DFT results

CH2CHCCH adsorbed on Co/Si-terminated CoSi2(110); rev-vdW-DF2; shortest bond from adsorbate C to surface Si: 1.86 Å; shortest bond from adsorbate C to surface Co: 2.10 Å; longest C-H bond length within the adsorbate: 1.10 Å; longest C-C bond length within the adsorbate: 1.45 Å
CH3C(C)C(C)CH3 on the Ru/Si-terminated CsCl-type RuSi(110) surface; rev-vdW-DF2; shortest bond from adsorbate C to surface Si: 1.82 Å; shortest bond from adsorbate C to surface Ru: 2.10 Å; longest C-C bond length within the adsorbate: 1.51 Å
CH2C(CH)CH2/t-WSi2(112) (Si-terminated); rev-vdW-DF2; shortest bond from adsorbate C to surface Si: 1.85 Å; shortest bond from adsorbate C to surface W: 2.47 Å; longest C-H bond length within the adsorbate: 1.10 Å; longest C-C bond length within the adsorbate: 1.48 Å
CH3CHC on Si-terminated Mo5Si3(110); rev-vdW-DF2; shortest bond from adsorbate C to surface Si: 1.92 Å; shortest bond from adsorbate C to surface Mo: 2.08 Å; longest C-C bond length within the adsorbate: 1.50 Å; C-H bond length within the adsorbate: 1.10 Å